Computed values

Calculations on the metathesis reaction TaI<sub>5</sub> + Al(C<sub>2</sub>H<sub>5</sub>)<sub>3</sub> → Ta(C<sub>2</sub>H<sub>5</sub>)I<sub>4</sub> + Al(C<sub>2</sub>H<sub>5</sub>)<sub>2</sub>I in the gas phase with transition-state theory with Eckart tunneling on PW6B95-D3(BJ)//ωB97X-D3(BJ) (remark: not checked against measurements; overstated, as the saddle lies below the reactants) yield a log₁₀[k<sub>∞</sub>(100 °C)/(cm³ molec⁻¹ s⁻¹)] of -10.2, a log₁₀[k<sub>∞</sub>(200 °C)/(cm³ molec⁻¹ s⁻¹)] of -11.5, a log₁₀[k<sub>∞</sub>(300 °C)/(cm³ molec⁻¹ s⁻¹)] of -12.3 and a log₁₀[k<sub>∞</sub>(400 °C)/(cm³ molec⁻¹ s⁻¹)] of -12.9.
With transition-state theory with Eckart tunneling on PW6B95-D3(BJ)//ωB97X-D3(BJ), we obtain for the gas-phase addition MoO2I2 + SiH4 → Mo(SiH3O)(OH)I2 (remark: not checked against measurements; needs a change of spin, so may be far slower; may be far slower at low pressure; a path in another spin may be far faster) a log10 of the high-pressure-limit rate constant (cm³ molecule⁻¹ s⁻¹) for the singlet pathway at 100 °C of -36.4, a log10 of the high-pressure-limit rate constant (cm³ molecule⁻¹ s⁻¹) for the singlet pathway at 200 °C of -31.8, a log10 of the high-pressure-limit rate constant (cm³ molecule⁻¹ s⁻¹) for the singlet pathway at 300 °C of -28.6 and a log10 of the high-pressure-limit rate constant (cm³ molecule⁻¹ s⁻¹) for the singlet pathway at 400 °C of -26.4.
Calculations on the gas-phase reaction MoF6 + cyclo[CH2SiH2CH2SiH2] → Mo(CH2SiH2CH2SiH2F)F5 (second reactant: a molecular model of a carbosilane ring of two Si; surface modeled: a low-k organosilicate) with transition-state theory with Eckart tunneling on PBE0-D3(BJ)//ωB97X-D3(BJ) (remark: not checked against measurements) yield a log₁₀[k<sub>∞</sub>(100 °C)/(cm³ molec⁻¹ s⁻¹)] of -33.3, a log₁₀[k<sub>∞</sub>(200 °C)/(cm³ molec⁻¹ s⁻¹)] of -29.4, a log₁₀[k<sub>∞</sub>(300 °C)/(cm³ molec⁻¹ s⁻¹)] of -26.9 and a log₁₀[k<sub>∞</sub>(400 °C)/(cm³ molec⁻¹ s⁻¹)] of -25.1.
Calculations on the metathesis reaction SiHCl<sub>3</sub> + BH<sub>3</sub> → SiH<sub>2</sub>Cl<sub>2</sub> + BH<sub>2</sub>Cl in the gas phase with transition-state theory with Eckart tunneling on r2SCAN-D4//ωB97X-D3(BJ) (remark: not checked against measurements) yield a log₁₀[k<sub>∞</sub>(100 °C)/(cm³ molec⁻¹ s⁻¹)] of -18.9, a log₁₀[k<sub>∞</sub>(200 °C)/(cm³ molec⁻¹ s⁻¹)] of -17.7, a log₁₀[k<sub>∞</sub>(300 °C)/(cm³ molec⁻¹ s⁻¹)] of -16.9 and a log₁₀[k<sub>∞</sub>(400 °C)/(cm³ molec⁻¹ s⁻¹)] of -16.3.
With transition-state theory with Eckart tunneling on r2SCAN-D4//ωB97X-D3(BJ), we obtain for the gas-phase ligand exchange Ir(acac)(CO)2 + Al(CH3)3 → Ir(CH3)(CO)2 + Al(acac)(CH3)2 (acac: acetylacetonate) (remark: not checked against measurements; overstated, as the saddle lies below the reactants) a log₁₀[k<sub>∞</sub>(100 °C)/(cm³ molec⁻¹ s⁻¹)] of -14.9, a log₁₀[k<sub>∞</sub>(200 °C)/(cm³ molec⁻¹ s⁻¹)] of -14.9, a log₁₀[k<sub>∞</sub>(300 °C)/(cm³ molec⁻¹ s⁻¹)] of -14.9 and a log₁₀[k<sub>∞</sub>(400 °C)/(cm³ molec⁻¹ s⁻¹)] of -14.9.
With transition-state theory with Eckart tunneling on ωB97M-V//ωB97X-D3(BJ), we obtain for the gas-phase protolysis Pt(acac)2 + HCOOH → Pt(HCOO)(acac) + Hacac (Hacac: acetylacetone (enol), acac: acetylacetonate) (remark: this method missed its lab check on rates; part of the path wasn't followed, so the barrier may be higher) a log₁₀[k<sub>∞</sub>(100 °C)/(cm³ molec⁻¹ s⁻¹)] of -19.8, a log₁₀[k<sub>∞</sub>(200 °C)/(cm³ molec⁻¹ s⁻¹)] of -18.6, a log₁₀[k<sub>∞</sub>(300 °C)/(cm³ molec⁻¹ s⁻¹)] of -17.8 and a log₁₀[k<sub>∞</sub>(400 °C)/(cm³ molec⁻¹ s⁻¹)] of -17.2.
Calculations on the gas-phase reaction HN(CH3)2 + cyclo[OSiH2OSiH2] → CH3N(CH3)SiH2OSiH2OH (second reactant: a molecular model of a siloxane ring of two Si; surface modeled: silica) with transition-state theory with Eckart tunneling on r2SCAN-D4//ωB97X-D3(BJ) (remark: not checked against measurements; overstated, as the saddle lies below the reactants) yield a log₁₀[k<sub>∞</sub>(100 °C)/(cm³ molec⁻¹ s⁻¹)] of -14.6, a log₁₀[k<sub>∞</sub>(200 °C)/(cm³ molec⁻¹ s⁻¹)] of -14.6, a log₁₀[k<sub>∞</sub>(300 °C)/(cm³ molec⁻¹ s⁻¹)] of -14.5 and a log₁₀[k<sub>∞</sub>(400 °C)/(cm³ molec⁻¹ s⁻¹)] of -14.4.
Calculations on the gas-phase reaction RuCp2 + SiCl(OSiH3)3 → RuCpCl + Si(OSiH3)3(cyclo[CHCHCHCHCH]) (second reactant: a molecular model of a chloride; surface modeled: silica) with transition-state theory with Eckart tunneling on PBE0-D3(BJ)//ωB97X-D3(BJ) (remark: not checked against measurements) yield a log₁₀[k<sub>∞</sub>(100 °C)/(cm³ molec⁻¹ s⁻¹)] of -47.7, a log₁₀[k<sub>∞</sub>(200 °C)/(cm³ molec⁻¹ s⁻¹)] of -41.1, a log₁₀[k<sub>∞</sub>(300 °C)/(cm³ molec⁻¹ s⁻¹)] of -36.8 and a log₁₀[k<sub>∞</sub>(400 °C)/(cm³ molec⁻¹ s⁻¹)] of -33.7.
With transition-state theory with Eckart tunneling on ωB97M-V//ωB97X-D3(BJ), we obtain for the gas-phase abstraction Ru(chd)(CO)3 + OH → Ru(cyclo[CH2CHCHCHCHCH])(CO)3 + H2O (chd: 1,3-cyclohexadiene) (remark: not checked against measurements; overstated, as the saddle lies below the reactants) a log₁₀[k<sub>∞</sub>(100 °C)/(cm³ molec⁻¹ s⁻¹)] of -12.2, a log₁₀[k<sub>∞</sub>(200 °C)/(cm³ molec⁻¹ s⁻¹)] of -12.3, a log₁₀[k<sub>∞</sub>(300 °C)/(cm³ molec⁻¹ s⁻¹)] of -12.3 and a log₁₀[k<sub>∞</sub>(400 °C)/(cm³ molec⁻¹ s⁻¹)] of -12.3.
With transition-state theory with Eckart tunneling on ωB97M-V//ωB97X-D3(BJ), we obtain for the metathesis reaction SiCl<sub>4</sub> + Zn(C<sub>2</sub>H<sub>5</sub>)<sub>2</sub> → SiCl<sub>3</sub>CH<sub>2</sub>CH<sub>3</sub> + Zn(C<sub>2</sub>H<sub>5</sub>)Cl in the gas phase (remark: not checked against measurements) a log₁₀[k<sub>∞</sub>(100 °C)/(cm³ molec⁻¹ s⁻¹)] of -28.1, a log₁₀[k<sub>∞</sub>(200 °C)/(cm³ molec⁻¹ s⁻¹)] of -25.4, a log₁₀[k<sub>∞</sub>(300 °C)/(cm³ molec⁻¹ s⁻¹)] of -23.6 and a log₁₀[k<sub>∞</sub>(400 °C)/(cm³ molec⁻¹ s⁻¹)] of -22.3.
Calculations on the gas-phase formation of Co(SiH<sub>3</sub>)(CO)<sub>3</sub> and CH<sub>3</sub>CHCH<sub>2</sub> from Co(CH<sub>2</sub>CHCH<sub>2</sub>)(CO)<sub>3</sub> and SiH<sub>4</sub> by silylation with transition-state theory with Eckart tunneling on r2SCAN-D4//ωB97X-D3(BJ) (remark: not checked against measurements; part of the path wasn't followed, so the barrier may be higher) yield a log₁₀[k<sub>∞</sub>(100 °C)/(cm³ molec⁻¹ s⁻¹)] of -26.0, a log₁₀[k<sub>∞</sub>(200 °C)/(cm³ molec⁻¹ s⁻¹)] of -23.2, a log₁₀[k<sub>∞</sub>(300 °C)/(cm³ molec⁻¹ s⁻¹)] of -21.4 and a log₁₀[k<sub>∞</sub>(400 °C)/(cm³ molec⁻¹ s⁻¹)] of -20.1.
Calculations on the gas-phase protolysis WOCl4 + HCOOH → WO(HCOO)Cl3 + HCl with transition-state theory with Eckart tunneling on r2SCAN-D4//ωB97X-D3(BJ) (remark: the same calculation in ωB97M-V missed its lab check on rates; overstated, as the saddle lies below the reactants) yield a log₁₀[k<sub>∞</sub>(100 °C)/(cm³ molec⁻¹ s⁻¹)] of -13.1, a log₁₀[k<sub>∞</sub>(200 °C)/(cm³ molec⁻¹ s⁻¹)] of -13.3, a log₁₀[k<sub>∞</sub>(300 °C)/(cm³ molec⁻¹ s⁻¹)] of -13.3 and a log₁₀[k<sub>∞</sub>(400 °C)/(cm³ molec⁻¹ s⁻¹)] of -13.3.